DFT-r2SCAN run on GdBi3V4O16 in C222, No. 21 finished: Gd magnetic moment = 6.88 μ_B
DFT-r2SCAN run on CuBeCr4Se8 in F-43m finished: Cu magnetic moment = -0.15 μ_B, Cr magnetic moment = 2.87 μ_B
DFT-r2SCAN run on ZrTa3B4 in Pmm2, No. 25 finished: average interband ε₂ between 800 and 2500 nm = 29
DFT-r2SCAN run on Hf2TiN3 in I4/mmm, No. 139 finished: Re(ε) at 633 nm = -16, optical dielectric constant (imaginary part, 633 nm) = 9.0
DFT-HSE06 run on Pd(NO3)2 in P21/c, No. 14 finished: computed bandgap energy = 3.5 eV
DFT-r2SCAN run on CsNa2(CO3)2 in C2/m finished: ΔEf = -1.7 eV/atom
DFT-r2SCAN run on Sc2Mg3Pt4 in C2/m, No. 12 finished: C11 = 199 GPa, C12 = 108 GPa, C13 = 75.1 GPa, C22 = 182 GPa, C23 = 77.1 GPa, C33 = 194 GPa
DFT-r2SCAN run on CaMn2Al10 in Cmcm, No. 63 finished: Ca 3d projected DOS at the Fermi level (states/eV per Ca atom) = 0.33, Mn 3d projected DOS at the Fermi level (states/eV per Mn atom) = 0.82, Al 3p projected DOS at the Fermi level (states/eV per Al atom) = 0.22
DFT-r2SCAN run on PbCeWO6 in P-31c finished: hole effective mass mh* in the (001) plane = 0.78 m0, hole effective mass along the c axis = 0.71 m0
DFT-r2SCAN run on Y3GaAl2 in P-3m1, No. 164 finished: average QTAIM charge of Y = 1.37 e, average QTAIM charge of Ga = -1.48 e, average QTAIM charge of Al = -1.31 e
DFT-r2SCAN run on Ca2ScO3 in Immm, No. 71 finished: ΔEf = -3.1 eV/atom
DFT-HSE06 run on NpSnF6 in Fm-3m, No. 225 finished: computed minimum direct band gap = 3.76 eV
DFT-r2SCAN run on Ta4NbIr5 in P4/mmm, No. 123 finished: volume per atom = 16 Å3/atom
DFT-r2SCAN run on La2RhAu3 in Pmm2, No. 25 finished: interband imaginary permittivity ε″ at 0.5 eV = 61, interband imaginary permittivity ε″ at 0.75 eV = 41, interband imaginary permittivity ε″ at 1 eV = 26, interband imaginary permittivity ε″ at 1.25 eV = 24, interband imaginary permittivity ε″ at 1.5 eV = 21, interband imaginary permittivity ε″ at 2 eV = 16
DFT-r2SCAN run on Tb2Ni2Zn in Immm, No. 71 finished: nearest-neighbour spacing d(Ni–Ni) = 2.47 angstrom, closest Ni–Zn contact distance = 2.55 angstrom, closest Tb–Ni contact distance = 2.80 angstrom
DFT-r2SCAN run on Sr3Ta2O2N4 in I4/mmm, No. 139 finished: density of electronic states at εF = 0.12 per eV per atom
DFT-r2SCAN run on LiCm5S8 in I-4, No. 82 finished: average electron effective mass = 0.80 m0
DFT-r2SCAN run on SrCaLa2Pt in P4/mmm finished: ⟨V_Bader⟩(Sr) = 35.7 Å^3, ⟨V_Bader⟩(Ca) = 19.7 Å^3, ⟨V_Bader⟩(La) = 46.5 Å^3, ⟨V_Bader⟩(Pt) = 48.2 Å^3
r2SCAN+SOC run on ZrCrIn5 in P4/mmm, No. 123 finished: magnetic anisotropy constant K = 0.17 MJ/m³, anisotropy energy E_ani = 0.17 meV per magnetic atom
DFT-r2SCAN run on Ni5GaS in P4/mmm finished: closest Ni–S contact distance = 2.23 angstrom, closest Ni–Ga contact distance = 2.51 angstrom, nearest-neighbour spacing d(Ni–Ni) = 2.51 angstrom
DFT-r2SCAN run on Al3Cm3Si3O12N2 in C2, No. 5 finished: computed bandgap energy = 3.9 eV
r2SCAN+U+rVV10 run on KMgMnBr6 in P-31c finished: computed bandgap energy = 0.0 eV
DFT-r2SCAN run on Y3Cu in Immm, No. 71 finished: bulk resistivity times mean free path along the axis where the product is largest = 26.9 ×10⁻¹⁶ Ω m²
DFT-r2SCAN run on Yb2TeO6 in P321 finished: volume per atom = 13 Å3/atom